Computed values

At the PET-MAD level, hexagonal Ru3LuB2(10-10) (P6/mmm) shows a MLIP transition-state energy for N2 dissociation on MLIP-relaxed structures of -0.27 eV, a MLIP molecular adsorption energy of N2 (MLIP-relaxed structures) of -1.75 eV and a N2 dissociation final-state energy EFS (adjacent fragments, ML potential energies and geometries) of -1.63 eV. According to PET-MAD, cubic Rh2YEr(110) (Fm-3m) has a MLIP transition-state energy for N2 dissociation on MLIP-relaxed structures of 0.53 eV, a MLIP molecular adsorption energy of N2 (MLIP-relaxed structures) of -0.63 eV and a N2 dissociation final-state energy EFS (adjacent fragments, ML potential energies and geometries) of -0.71 eV.